a-InZnO (In:Zn = 5:1), O atom (neighbours In at 2.14 Å (which has 6 O), In at 2.21 Å (5 O), In at 2.27 Å (5 O), In at 2.36 Å (5 O); 1.92 Å from the defect) at an O vacancy (charge +2; the missing O was bonded to 2 In and 1 Zn; nearest metals In at 1.9 Å, Zn at 2.0 Å, In at 2.2 Å, In at 3.0 Å and In at 3.2 Å) / r2SCAN with a full core hole (remark: such values missed their lab check; a learned potential made the glass; the structure isn't a minimum in HSE06) / shift in the O K-edge absorption threshold with respect to the same atom without the defect: 0.11 eV / O K-edge XANES centroid shift (same atom, with defect minus without): -0.56 eV
reaction Ir(EtCp)(chd)* → Ir(chd)* + (EtCp)* on Ir(211), chd: 1,3-cyclohexadiene / harmonic transition-state theory on r2SCAN+rVV10//rev-vdW-DF2 (remark: the same calculation in rev-vdW-DF2 missed its lab check on barriers; an adsorbate's ring lies on the surface, and has nearly left its metal) / log10 of the rate constant of the forward reaction in s⁻¹ at 200 °C: 11.9 / log10 of the rate constant of the forward reaction in s⁻¹ at 300 °C: 12.1 / log10 of the rate constant of the forward reaction in s⁻¹ at 400 °C: 12.3
α-cristobalite SiO2(101) with 4.9 single silanols per nm², reaction O-H* + V(NEtMe)4 → O-V(NEtMe)3* + HNEtMe (first ligand exchange), 1.63 nm² cell / r2SCAN+rVV10 (remark: other bonds change too) / change in zero-point energy from the separated reactants to the separated products: 0.05 eV
initially bare amorphous HfO2, then modified (added HBr: 5.0 per nm²), recoil ejection of H2O from the surface, kick along the outward normal to the group H2O as a whole, which has 1 O-Hf bond to the surface and whose O lies 3.60 Å below the highest atom, 1.19 nm² cell at 0 K / r2SCAN+rVV10 on r2SCAN geometries (remark: not checked against measurements; a learned potential made the glass) / frozen-geometry removal energy E_rem of neutral H₂O: 1.78 eV
bare RuAl(110) surface, ordered monolayer of the carboxylic acid C13H26O2 (R-COOH → RCOO* + ½ H2, R = dodecyl), molecules packed at 3.99 per nm², 1 to a cell / rev-vdW-DF2 (remark: r2SCAN+rVV10's magnetism here may be an artefact) / no. of gauche bonds in tails: 0 per cell / mean molecule–substrate bond count: 2 per molecule / average length of the bonds between the molecule's oxygen and surface ruthenium: 2.12 Å
bare rutile TiO₂(110), ordered monolayer of the phosphonic acid C11H25O3P (R-PO(OH)2 → RPO3H* + H*, R = undecyl, H* on a surface anion), molecules packed at 2.61 per nm², 1 to a cell / r2SCAN+rVV10 on rev-vdW-DF2 geometries (remark: this kind of calculation missed its lab check; sensitive to the slab's thickness; such changes were mostly too negative) / vacuum level shift ΔE_vac on coating, excluding band bending: -1.12 eV
excess carbon atom in a-Ta₇₅Si₂₅, in one cell, at the highest saddle of the easiest endless path, with nearby atoms Si 1.95, Ta 2.04, Ta 2.06, Ta 2.16, Ta 2.46 Å away / r2SCAN meta-GGA (remark: a learned potential made the glass) / lowest of three C normal-mode frequencies (imaginary), host fixed: 88 cm⁻¹ / C local vibrational mode (LVM) frequency (middle of three, fixed host): 592 cm⁻¹ / highest of the three C vibrational frequencies with host atoms fixed: 778 cm⁻¹
Si₂H₆* → 2 SiH₃* step on the Si-terminated Mo₃Si(110) surface at a precoverage of 3.0 CO per nm², 1.35 nm² of surface per periodic cell / harmonic transition-state theory on r2SCAN+rVV10//rev-vdW-DF2 (remark: the same calculation in rev-vdW-DF2 missed its lab check on clean surfaces' barriers; an adsorbate has partly split) / log10 of the rate constant of the forward reaction in s⁻¹ at 200 °C: 10.9 / log10 of the rate constant of the forward reaction in s⁻¹ at 300 °C: 11.2 / log10 of the rate constant of the forward reaction in s⁻¹ at 400 °C: 11.4
InP, S-vacancy pair (SP–VIn), charge 0, spin 1, about Cs symmetry, nucleus: In with 4 P at 2.55 to 2.57 Å, 2.55 Å from the atom with the most spin, mean of 2 alike / r2SCAN on HSE06 geometries (remark: the ground state is unsure; the isotropic part lacks core polarization; in a test radical the isotropic part was over 25% off the all-electron value) / isotropic hyperfine coupling constant a_iso for ¹¹⁵In: -43.0 MHz / b(¹¹⁵In) (A∥ = a + 2b): 1.16 MHz
amorphous InGaZnO₄, Ga atom (neighbours O at 1.83, 1.90 and 1.91 Å; H at 1.52 Å; nearest metal Zn at 2.85 Å; 1.52 Å from the defect) at an O vacancy holding one H (charge -1; as H on metal; the missing O was bonded to 1 In, 1 Ga and 1 Zn; nearest metals Zn at 1.7 Å, In at 1.9 Å, Ga at 2.3 Å, Ga at 2.6 Å and Ga at 3.1 Å) / LAK on r2SCAN geometries (remark: such values missed their lab check; a learned potential made the glass; it may ionize in a larger cell; metals trap two of the electrons, and in HSE06 such forms are almost never as stable as charge +1) / ⁷¹Ga QCC (C_Q): -36.4 MHz / quadrupole asymmetry parameter η: 0.42
a shorted capacitor of wurtzite Al0.67Sc0.33N (0001) between Ti-ended TiN(111) electrodes, 8 cation planes thick, ordered alloy with zigzag chains of the rarer cation, rock-salt TiN strained to fit the film, single domain, with Si in place of all the outermost cations at its top interface, polarized away from the top interface / r2SCAN+rVV10 (remark: not checked against measurements; the electrode is strained by up to 5.6%; an interface reacted; carriers spilled into the film in r2SCAN+rVV10, so barriers and fields reflect a pinned band edge, not the interface) / n-type Schottky barrier shift at the top interface with respect to the stoichiometric case: -1.18 eV
diamond cubic Si in Fd-3m, Pt on Si's site next to interstitial Na, charge 0, spin 1/2, about C1 symmetry, nucleus: Si with 4 Si at 2.35 to 2.36 Å, 5.93 Å from the atom with the most spin / DD-PBE0 on HSE06 geometries (remark: the ground state is unsure) / net spin within the atom's Voronoi cell: 0.028 electrons
gas-phase dissociation Mo(CO)5(py)⁺ → Mo(CO)4(py) + CO⁺, py: pyridine / ωB97M-V//ωB97X-D3(BJ) (remark: not checked against measurements; far from the other functionals) / E_diss at 0 K: 8.84 eV
a-InGaO (In:Ga = 1:2), O atom (bonded to 1 In and 2 Ga; 2.52 Å from the defect) at an O vacancy with one H 2.3 Å away (charge -1; as H on metal; the missing O was bonded to 1 In and 3 Ga; the metals nearest to the vacant site are Ga at 1.6 Å, Ga at 1.7 Å, Ga at 2.3 Å, In at 2.7 Å and Ga at 3.3 Å) / r2SCAN meta-GGA (remark: not checked against measurements; a learned potential made the glass; metals trap two of the electrons, and in HSE06 such forms are almost never as stable as charge +1; without the cell's charged background, about 0.2 eV higher per unit of positive charge; with the core hole its sign may differ) / ΔE_B(O 1s, initial state) with respect to the pristine-film O average: 0.18 eV / ΔE_B(O 1s, initial state) with respect to the same site in the defect-free cell: -0.24 eV
otherwise clean Si₀.₅Ge₀.₅(001)-2×1 with its in-plane lattice constant fixed to that of Si (strain −2.0%), reaction NH* → N* + H* (decomposition of an adsorbed fragment; the group's H moves to a surface Ge atom that is two bonds from its site) bridging the two atoms of one dimer (Si and Si), cell cross-section 2.36 nm² parallel to the surface / transition-state theory on HSE06-D3(BJ)//r2SCAN+rVV10 (remark: r2SCAN+rVV10 missed its lab check on barriers; one random arrangement of the alloy) / base-10 logarithm of the barrier-crossing rate constant in s⁻¹ at 400 °C: -2.8 / base-10 logarithm of the barrier-crossing rate constant in s⁻¹ at 600 °C: 0.8 / base-10 logarithm of the barrier-crossing rate constant in s⁻¹ at 800 °C: 3.1 / base-10 logarithm of the barrier-crossing rate constant in s⁻¹ at 1000 °C: 4.7
substitutional defect (OH₂)_Se in an unsupported 2H-WSe₂ monolayer / HSE06 hybrid DFT (remark: the same atoms are lower as another defect; such sites, shapes and spins missed their lab check) / total spin magnetisation (q = +2): 0.0 μ_B / total spin magnetisation (q = +1): 1 μ_B / total spin magnetisation (q = 0): 0.0 μ_B / total spin magnetisation (q = -1): 1 μ_B
alpha-quartz GeO₂ in P3₁21, trigonal, Y-Y pair (YGe–YGe), charge -1, spin 1/2, about C1 symmetry, nucleus: Y with 6 O at 2.10 to 2.91 Å, part of the defect, 6.58 Å from the atom with the most spin / DD-PBE0 on HSE06 geometries (remark: this charge is never the stable one; the isotropic part lacks core polarization) / A_iso(⁸⁹Y): 0.02 MHz / anisotropic ⁸⁹Y hyperfine parameter b (A∥ = a + 2b): -0.01 MHz
diamond-cubic Ge in Fd-3m, vacancy of Ge next to interstitial O, net spin 0 μB at charge 0 and 1 μB at charge -1 / r2SCAN meta-GGA (remark: depends on the cell's size; such energies were too low in their lab check) / vertical emission energy for radiative capture of an electron by the defect in charge state 0: 0.22 eV / optical ionization energy (vertical) for electron detrapping from charge -1: 0.36 eV / E_em for hole capture at q = -1 (vertical, if radiative): 0.09 eV / E_opt (vertical), hole photoionization to the valence band from charge 0: 0.22 eV
β-Ga₂O₃ in C2/m, monoclinic, Li-Sn pair (LiGa–SnGa), charge +1, spin 1, on the Ga site with 4 O at a mean 1.84 Å and the Ga site with 6 O at a mean 2.00 Å, about Cs symmetry, nucleus: O with 2 Ga at 1.89 to 2.01 Å and 1 Li at 1.93 Å, with the most spin, mean of 2 alike / HSE06 hybrid DFT / ¹⁷O Fermi contact term: -29.4 MHz / electron–nuclear dipolar coupling constant T for ¹⁷O (A∥ = A_iso + 2T): -63.6 MHz / ¹⁷O nuclear quadrupole coupling e²Qq/h: -12.6 MHz / η: 0.52 / net spin within the atom's Voronoi cell: 0.834 electrons / PAW-sphere s spin population of the atom: 0.013 electrons
GaN(101̄0) with one NH₂ adsorbed at each top-layer Ga site and one H at each top-layer N site, N atom (in H3N2; bonded to H and N, and to Ga of the surface; accepting an H bond from N) of the adsorbed product of the step NH2* + N2H4 → NHNH2* + NH3, surface concentration Γ = 1.01 nm⁻² / PBEsol ΔSCF on r2SCAN+rVV10 geometries (remark: its lab check passed, but had no case like this; the product may have lower forms) / BE(N 1s) relative to E_vac of the surface prior to adsorption (single-line experimental calibration): 402.86 eV / N 1s binding energy shift relative to the substrate peak: 1.62 eV
an O vacancy near the interface of Al2O3 on In-terminated InP(001), 5.8 Å into the amorphous Al2O3 from interface 1, the upper cation-terminated (001) face of InP against Al2O3, at a site bonded to 3 Al / HISS (remark: one site in one model; one charge is only metastable; a nearby site is lower; a lower state of another sort isn't counted; not converged with the cell's size; a lower structure may be missing; the same calculation in HSE06 missed its lab check) / E_t − E_v (+2/+1), InP: 2.92 eV / E_t − E_v (+2/0), InP: 2.52 eV
amorphous indium gallium zinc oxide with an atomic ratio of In:Ga:Zn = 1:1:2, O atom (neighbours Ga at 1.86 Å (which has 4 O), Zn at 1.97 Å (4 O), In at 2.15 Å (5 O), Zn at 2.31 Å (5 O)), defect-free quenched configuration #5, spectral broadening 1 eV, measured ZnO peak used as the energy calibration standard / LAK with a full core hole on r2SCAN geometries (remark: such values missed their lab check; a learned potential made the glass) / photon energy at which the O K-edge absorption cross section first reaches 0.25 Mb: 532.16 eV / O K-edge XAS centroid (528–548 eV): 538.54 eV / energy of the 1st of 2 peaks in the oxygen K-edge X-ray absorption spectrum: 534.2 eV / E_peak (O K-edge XAS, 2nd of 2 peaks): 537.1 eV
AlN, N-N pair (Nᵢ–Nᵢ), charge +1, spin 1/2, about C1 symmetry, nucleus: N with 1 N at 1.40 Å and 3 Al at 1.88 to 1.93 Å, 1.4 Å from the atom with the most spin / PBEsol on HSE06 geometries / ¹⁴N Fermi contact hyperfine constant: -0.62 MHz / ¹⁴N anisotropic hyperfine constant b (A∥ = a + 2b): 3.62 MHz / ¹⁴N nuclear quadrupole coupling constant: 4.79 MHz / net spin within the atom's Voronoi cell: 0.063 electrons
hexagonal BN, Si substituting for B (SiB), spin magnetic moments of 0 and 1 μB in charge states +1 and 0, respectively / DD-r2SCAN (remark: from an extrapolated curve; such values missed their lab check) / Franck–Condon shift d_FC in charge state 0, from the geometry of charge state +1: 2.60 eV
polar orthorhombic (Pca21) ZrO2 with Ge on 6.25% of the cation sites and Ti on 6.25% of the cation sites, stress-free, one quasi-random Zr28Ge2Ti2O64 cell, uniform polarization reversal through the tetragonal structure / r2SCAN meta-GGA (remark: the same calculation in r2SCAN+rVV10 missed its lab check; the polar phase is strongly distorted; real films switch at far lower fields) / forward-switching intrinsic E_c, from the steepest gradient of the energy–polarization path: 10.3 MV/cm / intrinsic coercive field from the maximum slope of the switching path, backward: 5.3 MV/cm
originally bare cubic-phase TaN(100) in which 10.4 N per nm² were replaced by 2 O apiece, simulation cell with a 0.77 nm² cross-section parallel to the surface / r2SCAN+rVV10 (remark: a rebuilt layer, which a real surface needn't reach; r2SCAN+rVV10's magnetism here may be an artefact; the slab may be too thin; the starting surface has a lower form) / Q_Bader (mean, before modification) of surface Ta that ends up bonded to 1 added O: 1.65 e / post-modification mean Bader charge of surface Ta bound to 1 added O: 1.67 e / mean interatomic distance, prior to modification, along the Ta–N back bonds that stay intact, for surface Ta binding 1 added O: 2.224 Å / mean d(Ta–N) of intact back bonds, post-modification, surface Ta with 1 added O: 2.233 Å
amorphous In-Ga-Zn oxide (In:Ga:Zn = 1:3:6), O atom (of a hydroxyl; neighbours Zn at 1.96 Å (which has 4 O), Zn at 2.00 Å (4 O), Zn at 2.21 Å (4 O); H at 0.979 Å; 0.98 Å from the defect) at interstitial H (charge +1; as a hydroxyl; nearest metals Zn at 2.4 Å, Zn at 2.4 Å, Zn at 2.6 Å, Ga at 2.8 Å and Zn at 2.8 Å), 1 eV broadening, energy scale calibrated to ZnO's measured peak / r2SCAN with half a core hole (remark: such values missed their lab check; a learned potential made the glass; includes a lasting rearrangement of the glass) / photon energy at which the O K-edge absorption cross section first reaches 0.25 Mb: 534.25 eV / O K-edge XAS centroid (528–548 eV): 540.06 eV / energy of the 1st of 2 peaks in the oxygen K-edge X-ray absorption spectrum: 537.1 eV / E_peak (O K-edge XAS, 2nd of 2 peaks): 539.2 eV
the reaction Al(N(CH3)2)2* + ZrCpCl3* → Al(N(CH3)2)2Cl* + ZrCpCl2* on Al-terminated D023-ZrAl3(110) / harmonic transition-state theory on optB88-vdW//rev-vdW-DF2 (remark: the same calculation in rev-vdW-DF2 missed its lab check on barriers) / log₁₀(k_1/s⁻¹), forward step, per site with θ = 1 for each adsorbed reactant, T = 200 °C: 8.9 / log₁₀(k_1/s⁻¹), forward step, per site with θ = 1 for each adsorbed reactant, T = 300 °C: 9.5 / log₁₀(k_1/s⁻¹), forward step, per site with θ = 1 for each adsorbed reactant, T = 400 °C: 9.9 / log10 of the reverse rate constant in s⁻¹ at 300 °C, per site at unit coverages: 4.8
hydroxylated hexagonal La₂O₃(0001) at a coverage of 10.0 OH per nm², band of the O-H stretch of OH bonded to two La (one mode per cell) at the reacting site after the step O-H* + MoO2Cl2 → O-MoO2Cl* + HCl, cell covering 1.2 square nanometres / rev-vdW-DF2 (remark: such values missed their lab check in r2SCAN+rVV10; one of several forms of this termination; the product may have lower forms) / ν̃_harm: 3683 cm⁻¹
Ta₂N in P3̄1m, trigonal, Ptᵢ migration / r2SCAN meta-GGA / net Bader charge of the Pt atom in the transition state: -1.34 e / magnetic moment of Pt at the transition state: 0 μ_B / relaxation volume at the saddle point: 19.9 Å3 / closest Pt-Ta contact in the saddle-point configuration: 2.29 Å / closest Pt-N contact in the saddle-point configuration: 2.76 Å
anatase TiO2 with 2 W for Ti and 1 Ti vacancy in 16 formula units, lowest arrangement found, stress-free, space group C2 / r2SCAN+rVV10 (remark: not checked against measurements) / mean bond distance around Ti: 1.942 Å / Ti effective coordination number: 5.8 / mean bond distance around W: 1.871 Å / W effective coordination number: 5.1
CoPtO2 in R-3m, (10-11) top surface, current along [-12-10], single crystal with fully diffuse surfaces / r2SCAN + a Boltzmann size-effect model (remark: not checked against measurements; its bulk resistivity comes from a calculation that missed its lab check) / resistivity of a 5 nm wide square wire at 295 K: 9.57 μΩ cm / resistivity of a 10 nm wide square wire at 295 K: 6.38 μΩ cm / resistivity of a 20 nm wide square wire at 295 K: 4.63 μΩ cm